compound	system	theory	remark	change in adsorption energy from the clean surface (positive if weaker) [eV]
OH adsorbed on Mo(110) with a precoverage of 1.7 C6H6 nm⁻²	1.75 nm² cell	r2SCAN+rVV10//rev-vdW-DF2	the same calculation in rev-vdW-DF2 missed its lab check on clean surfaces; the clean surface's cell may differ in width	0.13